DFT results

The reaction Hf(NEtMe)4 → HfC12H32N4(H)* (in which the surface's O-H bond parts, with what it took from the surface in brackets; Hf(NEtMe)4 = tetrakis(ethylmethylamido)hafnium) at a full inhibitor layer of bis(dimethylamino)dimethylsilane (bound by SiMe2(NMe2)2 + H* → SiC4H12N* + C2H7N; 1.7 per nm²) on a-HfO2 (6.7 OH/nm²) (supercell area 1.19 nm², p_gas = 10 Pa) was studied in transition-state theory on r2SCAN+rVV10 (remark: not checked against measurements; a product has no bond to the surface, and might desorb; one patch of a glass that a learned potential made; with estimated vibrations), where its log10 of the reverse rate constant in s⁻¹ (250 °C) equals 11.8.
Within transition-state theory on rev-vdW-DF2//r2SCAN+rVV10, the reaction HfCp(NMe2)3 → C11H22HfN3* + H* (by C-H scission; HfCp(NMe2)3 = (cyclopentadienyl)tris(dimethylamido)hafnium) at a full inhibitor layer of butyl(dimethylamino)dimethylsilane (bound by SiMe2(nBu)(NMe2) → SiC8H20N* + ½ H2; 1.9 per nm²) on Ru (0001), bare (supercell area 1.57 nm², p_gas = 10 Pa) (remark: not checked against measurements; a product has no bond to the surface, and might desorb; the inhibitors move aside, over an unknown barrier; with estimated vibrations) is found to have a log10 of the reverse rate constant in s⁻¹ (250 °C) of 6.2.
Within transition-state theory on optB88-vdW//r2SCAN+rVV10, the reaction Ru(EtCp)2 → C14H17Ru* + H* (by C-H scission, on the surface's metal atoms; Ru(EtCp)2 = bis(ethylcyclopentadienyl)ruthenium) at a full inhibitor layer of diethyl disulfide (bound by Et2S2 → 2 C2H5S*; 2.8 per nm²), less one molecule per cell, on TiN (100), bare (supercell area 1.78 nm², p_gas = 10 Pa) (remark: not checked against measurements; other bonds change too; with estimated vibrations) is found to have a log10 of the reverse rate constant in s⁻¹ (250 °C) of 11.7.
The reaction Ta(NtBu)(NMe2)3 → Ta(NtBu)(NMe2)2* + NMe2* (Ta(NtBu)(NMe2)3 = (tert-butylimido)tris(dimethylamido)tantalum) at a full inhibitor layer of butanethiol (bound by BuSH → C4H9S* + ½ H2; 6.1 per nm²) on Cu (111), bare (supercell area 1.48 nm², p_gas = 10 Pa) was studied in transition-state theory on rev-vdW-DF2//r2SCAN+rVV10 (remark: not checked against measurements; a higher saddle may lie on the way; a product has no bond to the surface, and might desorb; a surface atom is drawn up, over an unknown barrier; from a constrained structure, not a true saddle; includes a rearrangement of the surface; with estimated vibrations), where its log10 of the reverse rate constant in s⁻¹ (250 °C) equals 6.9.
The reaction C7H18NSi* → CH2* + C6H16NSi* at a full inhibitor layer of (diethylamino)trimethylsilane (bound by SiMe3(NEt2) → SiC7H18N* + ½ H2; 2.0 per nm²) on W (110), bare (simulation cell cross-section 1.48 nm²) was studied in transition-state theory on r2SCAN+rVV10 (remark: this method missed its lab check on layers' densities and losses; the products may lie far above their lowest places; with estimated vibrations), where its log10 of the reverse rate constant in s⁻¹ (250 °C) equals 6.7.